hafnium molybdenum germanide (HfMoGe) in P31m, no. 157, Sc substituting for Hf, on 1 of 9 sublattice sites
functional: PBEsol
density of states within about 0.4 eV of the Fermi energy: 0.880 states/eV per atom

Ga3Al3N5As in P3m1
functional: rev-vdW-DF2
density of states within about 0.4 eV of the Fermi energy: 0.141 states/eV per atom

AgCu2AlS4 in I-42m
functional: LDA
density of states within about 0.4 eV of the Fermi energy: 0.616 states/eV per atom

platinum copper selenide (Pt4CuSe8) in R-3m, no. 166, S substituting for Se (3-fold site), on 1 of 16 sublattice sites
functional: r2SCAN+SOC
remark: doubtful: the k-mesh, or the interpolation on it, may be too coarse
density of states within about 0.4 eV of the Fermi energy: 0.257 states/eV per atom

La12Y3In in P4/mmm, neutral La-on-Y antisite (site 1 of 2), 32-atom cell
functional: PBEsol
density of states within about 0.4 eV of the Fermi energy: 1.425 states/eV per atom

Fe11Co2Pt2Ni intermetallic in Pmm2, no. 25, neutral vacancy on the Co sublattice (site 1 of 2), 32 atoms/cell
functional: r2SCAN
density of states within about 0.4 eV of the Fermi energy: 0.617 states/eV per atom
spin polarisation in the vicinity of the Fermi level: -55.60 %
net μ_spin per cell: 74.35 μ_B
maximum local spin moment: 3.235 μ_B

BaPdGe in P213
functional: TASK
density of states within about 0.4 eV of the Fermi energy: 0.278 states/eV per atom

Ag5Al7 intermetallic in P2/m, no. 10, Sn substituting for Al (next to 7 Ag and 5 Al), on 1 of 14 sublattice sites
functional: r2SCAN
density of states within about 0.4 eV of the Fermi energy: 0.307 states/eV per atom